DFT results

TiN (titanium mononitride) [#225], atomic nitrogen adsorbed on the (100) surface, bulk-terminated stepped (501) surface, step edge along [010], terrace width 10.5 Å, one N per 8.4 Å of step length, step site coordinated to 1 Ti at the foot of the step and 1 Ti at the step edge by RPBE on rescaled PBEsol geometries (remark: not checked against measurements; a single point with large forces left, so relaxing it would change the energy) → relative energy ΔE with respect to the most favorable terrace site -1.81 eV
Ru [P63/mmc], adsorbed atomic B on the (0001) surface, unreconstructed, with the B step (close-packed, with a triangular microfacet), on the vicinal (01-19) surface with terraces 10.5 Å wide on average, between A and B steps in turn, one B per 8.1 Å of step, with B at the step, bonded to 1 Ru of the step's edge, 1 Ru of the terrace and 2 Ru of the step's foot by PBEsol (remark: not checked against measurements) → relative energy ΔE with respect to the most favorable terrace site -0.30 eV